First-principles data

At the MEAM (force field) level, VPd7 (No. 139) (remark: without LO-TO splitting) shows a highest zone-center phonon frequency of 252 cm⁻¹.
At the PBEsol level, Ta3P5 (No. 63) (biaxial ε∥ = +1.5%, (010) plane) (remark: doubtful: this method may have relaxed the cell to another structure than the given one; without LO-TO splitting) shows a highest zone-center phonon frequency of 454 cm⁻¹.
According to PBEsol+D3(BJ), Li2HgSiSe2Te2 (No. 42) (+3.6% [010]/[100] shear strain) (remark: without LO-TO splitting) has a highest zone-center phonon frequency of 449 cm⁻¹.
According to r2SCAN, Bi2GeO5 (Cmc21) (-0.75% biaxial strain in the (100) plane) (remark: without LO-TO splitting) has a highest zone-center phonon frequency of 853 cm⁻¹.